Relaxed structures from a DFT study of P on Si's site next to a vacancy of Si in HfSiO4 (I41/amd)

They can include metastable forms, forms that only their symmetry keeps from distorting, and reference structures, such as a clean host or a free molecule. Many lattices were held, and may come from another functional. Learned potentials proposed many of the starting structures, and made any amorphous part.

A supercell with the defect (30 Hf, 120 O, 1 P and 28 Si atoms, charge -3), relaxed in r2SCAN:
179
Lattice="9.8718 3.2906 8.9562 3.2906 -9.8718 -8.9562 -3.2906 9.8718 -8.9562" pbc="T T T"
O 0.005 0.406 -16.755
Si -0.007 1.652 -15.721
O 1.219 -1.656 -15.241
O 1.203 1.637 -14.606
Hf 3.268 1.638 -14.179
O 3.29 -0.438 -13.761
O -0.003 3.735 -13.11
Si 3.287 -1.67 -12.694
Hf 0.004 1.656 -12.702
O 2.077 -4.961 -12.291
O 2.074 1.646 -12.281
O 4.49 1.634 -12.273
O 2.063 -1.665 -11.626
O 4.504 -1.659 -11.618
Si 3.287 -4.902 -11.209
Si 3.277 1.642 -11.16
Hf 0.011 4.956 -11.211
O 0.011 0.437 -10.784
O 6.604 0.415 -10.803
O 6.575 2.838 -10.799
O 0.015 2.868 -10.788
O 3.278 0.388 -10.154
O 3.279 2.894 -10.154
O 3.31 -6.103 -10.121
O 3.263 -3.696 -10.12
Hf 3.283 -1.616 -9.695
Si 6.584 1.63 -9.716
Si 0.026 1.655 -9.697
Hf 3.309 4.904 -9.713
O 1.198 -1.654 -9.302
O 5.37 -1.647 -9.294
O 5.363 4.94 -9.264
O -1.227 4.963 -9.318
O 1.211 4.958 -9.304
O 5.36 1.626 -8.678
O 7.825 1.644 -8.67
O 5.382 -4.926 -8.611
O 1.217 1.647 -8.602
O -1.236 8.21 -8.626
Hf 3.298 -4.95 -8.207
Si 6.584 -1.651 -8.217
Si -0.011 4.958 -8.234
Si 6.581 4.95 -8.193
Hf 3.333 1.645 -7.871
O 3.297 -6.962 -7.765
O 3.312 -2.876 -7.776
O 3.258 -0.469 -7.789
O 3.268 3.754 -7.799
O 3.321 6.17 -7.782
O -0.058 3.733 -7.185
O -0.006 6.159 -7.15
O 6.581 -2.864 -7.135
O 6.598 -0.444 -7.14
O 6.582 3.739 -7.116
O 6.556 6.169 -7.113
Hf 6.59 -4.939 -6.705
Si 3.291 -1.661 -6.696
Hf 0.029 1.657 -6.732
Hf 6.476 1.651 -6.732
Si 3.297 4.947 -6.708
Hf 0.002 8.204 -6.696
O 4.588 1.643 -6.351
O 2.073 -4.911 -6.292
O 4.515 -4.907 -6.283
O 8.667 1.63 -6.309
O 2.082 8.229 -6.294
O 4.509 8.226 -6.294
O 2.014 1.629 -6.232
O 8.665 -1.633 -5.657
O 8.66 4.939 -5.651
O 2.076 5.001 -5.652
O 2.076 -1.717 -5.621
O 4.506 -1.609 -5.617
O 4.503 4.901 -5.621
Si 3.29 -4.902 -5.216
Hf 6.588 -1.627 -5.234
Si 9.86 1.64 -5.221
Hf 0.032 4.822 -5.23
Hf 6.58 4.926 -5.227
Si 3.295 8.209 -5.212
O 0.37 0.419 -4.897
O 0.375 2.848 -4.91
O 6.586 -6.147 -4.811
O 6.591 -3.713 -4.815
O 6.604 0.418 -4.804
O 6.606 2.874 -4.797
O 0.003 6.998 -4.823
O 6.582 7.024 -4.807
Si 1.642 1.641 -4.478
O 9.851 -3.707 -4.155
O 3.297 9.444 -4.152
O 3.278 -3.696 -4.13
O 9.864 0.425 -4.142
O 2.911 2.844 -4.05
O 9.863 2.859 -4.145
O 3.297 7.001 -4.134
O 2.898 0.419 -4.04
Si 6.593 -4.927 -3.729
Hf 9.881 -1.661 -3.734
Hf 3.304 -1.53 -3.714
Si 6.559 1.645 -3.748
Hf 3.263 4.815 -3.735
Si 6.58 8.252 -3.745
O 5.37 -1.613 -3.318
O 7.798 -1.644 -3.318
O 5.364 4.906 -3.319
O 7.801 4.946 -3.31
O 1.218 5.008 -3.306
O 1.182 -1.703 -3.222
O 5.356 -4.916 -2.677
O 7.793 -4.919 -2.652
O 1.264 1.647 -2.721
O 5.348 1.638 -2.67
O 7.778 1.645 -2.66
O 5.369 8.229 -2.657
O 7.789 8.228 -2.657
Hf 9.862 1.651 -2.251
Hf 3.281 8.199 -2.257
Hf 9.956 -4.934 -2.214
Si 6.584 -1.644 -2.237
Hf 3.26 1.647 -2.226
Si 6.576 4.922 -2.243
O 3.291 -2.858 -1.812
O 9.861 -2.84 -1.82
O 3.353 -0.438 -1.772
O 9.878 -0.422 -1.826
O 3.354 3.727 -1.777
O 3.304 6.157 -1.803
O 6.545 10.321 -1.261
O 6.571 -2.856 -1.159
O 6.578 -0.43 -1.154
O 6.574 3.716 -1.155
O 6.565 6.146 -1.169
Hf -0.05 1.693 -1.096
Hf 6.558 1.641 -0.754
Hf 6.579 8.19 -0.77
Si 3.295 -1.661 -0.72
Si 9.873 -1.634 -0.743
Si 3.315 4.95 -0.727
O 2.066 1.639 -0.357
O 8.637 1.625 -0.362
O 11.103 -4.922 -0.272
O 4.524 1.64 -0.283
O 4.514 8.22 -0.337
O 8.656 -1.627 0.335
O 11.085 -1.638 0.339
O 8.636 4.943 0.287
O 4.504 -1.664 0.364
O 4.524 4.953 0.361
Si 3.258 1.637 0.738
Si 9.847 1.63 0.718
Hf 6.584 -1.653 0.756
Hf 6.602 4.926 0.768
Hf 6.56 11.554 0.803
O 6.589 7.012 1.148
O 6.593 9.439 1.121
O 6.607 0.427 1.181
O 6.599 2.857 1.176
O 3.265 0.422 1.828
O 9.863 0.433 1.809
O 9.803 2.85 1.776
O 3.272 2.854 1.827
Si 6.594 8.234 2.223
Hf 9.876 -1.628 2.252
Si 6.591 1.644 2.257
O 5.384 4.932 2.664
O 7.813 4.936 2.673
O 5.357 1.633 3.317
O 7.803 8.213 3.306
O 7.795 1.672 3.358
Hf 9.899 1.767 3.681
Si 6.604 4.933 3.753
O 9.867 -0.394 4.151
O 6.559 3.701 4.802
Hf 6.531 1.654 5.242
O 8.7 1.68 5.7
O 8.565 4.937 6.356
P 9.868 1.634 6.706
O 9.896 2.793 7.715
